Calculated properties

SeTe2 [P1] (+1% biaxial strain in the (001) plane) was studied in DFT-LDA, where its V/N equals 29.4 A^3/atom.
IrNiCu intermetallic [I4mm] was studied in SevenNet-0 (machine-learned potential), where its formation enthalpy equals 0.08 eV per atom.